DFT results

With HSE06 ΔSCF on r²SCAN+rVV10 geometries, we obtain for a surface O atom (bonded to H and Si, and to La of the adsorbate; donating an H bond to O; 0.1 Å above the adsorbate-free surface's top heavy atom) beside intact adsorbed La(iPrCp)3 on α-cristobalite SiO<sub>2</sub>(101) with 4.9 Q³ silanols/nm² (adsorption density 0.61 nm⁻²) (remark: its lab check passed, but had no case like this) a core-level O 1s binding energy (from the vacuum level of the adsorbate-free surface, calibrated to one measured line) of 538.64 eV and a core-level O 1s binding-energy shift (relative to the substrate's own line) of 0.69 eV.
With HSE06 ΔSCF on r²SCAN+rVV10 geometries, we obtain for a surface O atom (bonded to 2 Hf, and to C of the adsorbate; 0.1 Å above the adsorbate-free surface's top heavy atom; O-Hf 2.41 to 2.43 Å, O-adsorbate C 1.24 Å) beside reacted hexafluorobutadiene (split into C4F4 (on Hf and O) and 2 × F (on Hf)) on bare monoclinic-phase HfO<sub>2</sub> (001) substrate (adsorption density 0.95 nm⁻²) (remark: its lab check passed, but had no case like this; the surface is metastable, as it has a lower form; other products may be lower; less sure, as electrons probably drifted into a level that the hole pulls down) a core-level O 1s binding energy (from the vacuum level of the adsorbate-free surface, calibrated to one measured line) of 539.35 eV and a core-level O 1s binding-energy shift (relative to the substrate's own line) of 3.31 eV.